{"compound": "scandium aluminum germanide Sc4AlGe7", "space_group": "I-4m2", "method": "r²SCAN", "remark": "metallic, and in good metals electrons carry most of the heat", "Pugh ratio (K/G)": 1.40, "speed of longitudinal sound waves [km/s]": 5.56, "transverse speed of sound [km/s]": 3.36, "mean sound velocity v_m [km/s]": 3.72, "θ_Debye [K]": 420, "minimum lattice contribution to the thermal conductivity [W/mK]": 0.98}
{"compound": "calcium manganese boride CaMnB4", "space_group": "Cmmm", "method": "r²SCAN", "magnitude of the Mn quadrupole coupling constant [MHz]": 32.6, "frequency of the uppermost Mn NQR line [MHz]": 9.75}
{"compound": "Y2Ni2B2CN", "space_group": "P4mm", "method": "r²SCAN", "formation energy per atom [eV/atom]": -0.9}
{"compound": "CaMg6Al", "space_group": "Amm2", "method": "r²SCAN", "per-atom electron population of the occupied Al(3p) states": 3.5, "normalized first moment of the occupied Al 3p projected density of states about E_F [eV]": -2.08}